First-principles data

Compound & Case & Theory & Result \\
\hline
gaseous CrO3 & name: chromium trioxide & ωB97M-V//ωB97X-D3(BJ) & Cr 3d share of the extra electron's orbital in the relaxed anion 66 %; O 2p share of the extra electron's orbital in the relaxed anion 20 %; Cr 4s share of the extra electron's orbital in the relaxed anion 11 %; root-mean-square radius of the extra electron's orbital in the relaxed anion 1.2 Å \\
gaseous CrOF3 & name: trifluorooxochromium & ωB97M-V//ωB97X-D3(BJ) & Cr 3d share of the extra electron's orbital in the relaxed anion 63 %; F 2p share of the extra electron's orbital in the relaxed anion 19 %; O 2p share of the extra electron's orbital in the relaxed anion 12 %; share of the extra electron's orbital in the relaxed anion that lies outside the free atoms' occupied shells 6 %; root-mean-square radius of the extra electron's orbital in the relaxed anion 1.1 Å \\
gaseous CrCl4 & name: chromium tetrachloride & ωB97M-V//ωB97X-D3(BJ) & Cr 3d share of the extra electron's orbital in the relaxed anion 56 %; Cl 3p share of the extra electron's orbital in the relaxed anion 40 %; root-mean-square radius of the extra electron's orbital in the relaxed anion 1.7 Å \\
gaseous CrOBr3 & name: tribromooxochromium & ωB97M-V//ωB97X-D3(BJ) & Cr 3d share of the extra electron's orbital in the relaxed anion 55 %; Br 4p share of the extra electron's orbital in the relaxed anion 35 %; O 2p share of the extra electron's orbital in the relaxed anion 7 %; root-mean-square radius of the extra electron's orbital in the relaxed anion 1.7 Å \\